DFT results

Crystal, Space group, Case, Functional, Result
W2GeSiO8, #47, "[001], [100] shear strain component = +4.5%", DFT-PBE, DOS near EF (about ±0.4 eV) 0.329 states/eV per atom; E_strain 8.843 meV atom⁻¹; shear stress 6.054 GPa
Ru2NbZrSi2, #6, (010) in-plane biaxial strain of -1%, PET-OMat-S (machine-learned potential), E_strain 2.840 meV atom⁻¹; mean in-plane stress (negative in compression) -2.922 GPa
Ga2AlN3, #8, -, SevenNet-l3i5 (machine-learned potential), energy relative to the Cc ordering 2.443 meV atom⁻¹
Hg2CdTe3, #44, -, RPBE, formation enthalpy -0.36 eV per atom